Calculated properties

- reaction Rh(EtCp)(cod)* → Rh(EtCp)* + cod* on Rh(111) precovered with 1.3 (EtCp) per nm², 1.57 nm² cell, cod: 1,5-cyclooctadiene: harmonic transition-state theory on RPBE//rev-vdW-DF2 (remark: any barrier to entering the layer is left out; DFT didn't follow the whole path; may be too fast, as any rise to the separated fragments isn't counted) log₁₀ of the reaction probability per gas-surface collision at 300 °C, without blocking by the layer -26.2